Y2MgAu3Ga4 [P-4m2] / DFT-r2SCAN / first-neighbor distance r(Au–Ga) 2.48 Å / first-neighbor distance r(Mg–Ga) 2.66 Å / first-neighbor distance r(Y–Ga) 3.18 Å